IrAl4Ge in I41/amd by r2SCAN => resistivity at 300 K (a) 17 μΩ cm, resistivity at 300 K (c) 17 μΩ cm
TiFe₆Ge₆ in P6/mmm by PBEsol => resistivity at 300 K (a) 140 μΩ cm, resistivity at 300 K (c) 110 μΩ cm
Ti3VC4 in Cmmm by r2SCAN => resistivity at 300 K (a) 26 μΩ cm, resistivity at 300 K (b) 21 μΩ cm, resistivity at 300 K (c) 27 μΩ cm
Nb₂Sn in I4/mmm by r2SCAN => resistivity at 300 K (a) 25 μΩ cm, resistivity at 300 K (c) 20 μΩ cm
Ca₅Cu₂Ga in I4/mcm by r2SCAN => resistivity at 300 K (a) 57 μΩ cm, resistivity at 300 K (c) 60 μΩ cm
Ti₃O₂ in R3̄c by r2SCAN => resistivity at 300 K (a) 77 μΩ cm, resistivity at 300 K (c) 60 μΩ cm
Zr₃Cu₄Si₄ in Immm by r2SCAN => resistivity at 300 K (a) 51 μΩ cm, resistivity at 300 K (b) 36 μΩ cm, resistivity at 300 K (c) 58 μΩ cm
TaB₂ in I4₁/amd by PBEsol+SOC => resistivity at 300 K (a) 8.6 μΩ cm, resistivity at 300 K (c) 9.5 μΩ cm; vs experiment: TaB2 (AlB2 type, P6/mmm): resistivity 33 μΩ cm; TaB2 (hexagonal, P6/mmm): resistivity 37 μΩ cm
YNiIn in P-62m by r2SCAN => resistivity at 300 K (a) 72 μΩ cm, resistivity at 300 K (c) 28 μΩ cm
DyPdGa in Pnma by r2SCAN => resistivity at 300 K (a) 37 μΩ cm, resistivity at 300 K (b) 39 μΩ cm, resistivity at 300 K (c) 67 μΩ cm
L10 PtZn in P4/mmm by r2SCAN => resistivity at 300 K (a) 3.7 μΩ cm, resistivity at 300 K (c) 2.5 μΩ cm
Zr₃CN₂ in P3̄m1 by r2SCAN => resistivity at 300 K (a) 16 μΩ cm, resistivity at 300 K (c) 16 μΩ cm
BaPdIn₆ in P4/mmm by r2SCAN => resistivity at 300 K (a) 13 μΩ cm, resistivity at 300 K (c) 38 μΩ cm
La₂IrPt₃Al₄ in P4̄m2 by r2SCAN => resistivity at 300 K (a) 42 μΩ cm, resistivity at 300 K (c) 92 μΩ cm
Y₂Ni₂Sn in Immm by PBEsol+SOC => resistivity at 300 K (a) 29 μΩ cm, resistivity at 300 K (b) 50 μΩ cm, resistivity at 300 K (c) 33 μΩ cm
beta-ZrSi by r2SCAN => resistivity at 300 K (a) 15 μΩ cm, resistivity at 300 K (b) 14 μΩ cm, resistivity at 300 K (c) 11 μΩ cm; vs experiment: ZrSi (B27, Pnma): resistivity 49.4 μΩ cm; ZrSi (orthorhombic): resistivity 49.4 μΩ cm